rhombohedral Al2Hf5N3 (aluminum hafnium nitride) (space group R-3m), compare: mixture
functional: PBEsol against the same mixture relaxed again
PBEsol energy relative to the mixture of competing phases: 10 meV/atom

In4Sn3O12 (space group P-1), interstitial Cl
functional: r2SCAN, against HSE06's band edges
donor depth below Ec: 0.64 eV
defect acceptor level above the valence band edge: 2.12 eV
trap depth of the deepest defect level, relative to the nearest band edge: 0.91 eV

tetragonal Ag1 B1 Hg2 Se4 (space group I-4)
functional: r2SCAN+rVV10
mass density: 7.31 g/cm³
formation energy with respect to competing phases: 49 meV/atom
cohesive energy of the solid: 2.88 eV per atom

tetragonal Na2CdSnS4 (sodium cadmium tin sulfide) (space group I-4)
functional: r2SCAN meta-GGA
rigidity modulus: 9 GPa
Young's modulus (Y): 24 GPa